DFT results

Within DFT-r2SCAN, barium nickel germanide (BaNi2Ge2) [C2/m] is found to have a number of 4p electrons per germanium atom in filled states of 3.3 and a centre of gravity of the occupied Ge 4p states with respect to the Fermi energy of -2.94 eV.

xenon(IV) fluoride (XeF4) [P21/c] was studied in r2SCAN+rVV10, where its electron effective mass in a direction tilted 9 degrees from the c axis equals 1.7 m_e, its electron effective mass at 9° from the normal to the bc plane equals 3.3 m_e and its m_e* along b equals 3.8 m_e.

Within DFT-r2SCAN, L12 HfPt3 is found to have a reflectance at 450 nm of 58 %, a reflectance at 550 nm of 52 %, a reflectance at 633 nm of 64 % and a reflectance at 650 nm of 64 %.

Within DFT-r2SCAN, palladium platinum silver boride (PdPtAgB) [R3m] is found to have a density of states at the Fermi level of 0.20 per eV per atom.

Within r2SCAN+rVV10 shifted to the HSE06 gap, cesium vanadium selenide (Cs4V2Se7) [C2/m] is found to have a computed absorption onset energy minus bandgap of 0.05 eV, a threshold energy for direct absorption of 10 per micrometer of 1.72 eV, an optical absorption coefficient for vertical transitions at a wavelength of 589 nm of 29 per μm and a photovoltaic efficiency limit of a 0.5 μm film from direct optical transitions of 31.1 %.

rubidium zinc fluoride (RbZn3F9) [P6/mmm] was studied in DFT-r2SCAN, where its CIE 1976 lightness equals 63, its CIELAB red-green coordinate a* equals -14, its CIELAB b* equals 6 and its CIE 1976 a,b chroma equals 16.

Within r2SCAN+rVV10 shifted to the HSE06 gap, C21H14O2S [P21] is found to have a n(589 nm) at 19° from c of 1.72, a RI at 589 nm (along b) of 1.74 and a n(589 nm) at 11° from the a axis of 1.92.

Within r2SCAN+rVV10, Cl4 O1 Rb1 U1 [C2/m] is found to have a number of 2p electrons per oxygen atom in filled states of 4.4, an occupied O 2p band centre relative to the VBM of -3.66 eV, a number of 3p electrons per chlorine atom in filled states of 5.3 and an occupied Cl 3p band centre relative to the VBM of -2.27 eV.